With transition-state theory on rev-vdW-DF2//r²SCAN+rVV10, we obtain for the reaction O-H* + MoO2Cl2 → O-MoO2Cl* + HCl at a full inhibitor layer of butylphosphonic acid (bound by BuPO3H2 + OH* → PC4H10O3* + H2O; 0.7 per nm²) on methylated amorphous SiO2 with 2.8 Si-CH3/nm² and 1.4 OH/nm² (model of SiOCH) (cell footprint 1.45 nm², gas pressure set to 10 Pa) (remark: not checked against measurements; an unconfirmed saddle; one patch of a glass that a learned potential made; the separated products may be too high; the slab may have a lower form; with estimated vibrations) a log10 of the net rate per site in s⁻¹ at 250 °C, ignoring competing reactions of -7.9, a log10 of the net rate per site in s⁻¹ at 400 °C, ignoring competing reactions of -6.2 and a log10 of the net rate per site in s⁻¹ at 550 °C, ignoring competing reactions of -5.1.